DFT results

compound  system  method  remark  result
(111)-oriented Si with 100% of its top-layer atoms carrying one OH apiece  etch step (*Si)3Si(OH) + H2O(g) + H2O(g) → (*Si)2Si(OH)2 + *SiH + H2O(g) (H2O breaking the Si-Si back bond, with a second H2O as the proton's relay), 1.15 nm² cell  RPBE//r²SCAN+rVV10  not checked against measurements; a better way to the gas may need less  E<sub>des</sub> of the gaseous product 0.35 eV
α-cristobalite SiO<sub>2</sub>(101) terminated by 4.9 non-geminal single silanol groups per nm²  reaction O-Sb(OEt)2* + Te(SiMe3)2 → O-Sb(OEt)(Te(SiMe3))* + SiMe3(OEt) (ligand swap with a co-reactant; following O-H* + Sb(OEt)3 → O-Sb(OEt)2* + EtOH; the grafted Sb is bonded to one O of the surface), 1.63 nm² cell  RPBE//r²SCAN+rVV10  not checked against measurements; includes a rearrangement after desorption  desorption energy of the volatile product -1.45 eV
amorphous Al<sub>2</sub>O<sub>3</sub> with a surface OH concentration of 7.2 × 10¹⁴ cm⁻²  etch step *Al + *OH + HI(g) → *Al-I + H2O(g) (HI turning OH into H2O), 1.11 nm² cell  ωB97M-V//r²SCAN+rVV10  not checked against measurements; a better way to the gas may need less; one patch of a glass that a learned potential made; other bonds change too; the surface is metastable, as it has a lower form  energy to desorb the gaseous product 0.60 eV
β-Si<sub>3</sub>N<sub>4</sub>(0001) terminated with 6.0 NH<sub>2</sub> and 6.0 NH groups per nm²  reaction N-H* + Sb(NMe2)3 → N-Sb(NMe2)2* + HNMe2 (first ligand exchange), 1.50 nm² cell  HSE06-D3(BJ)//r²SCAN+rVV10  not checked against measurements; includes a rearrangement after desorption  desorption energy of the volatile product -0.48 eV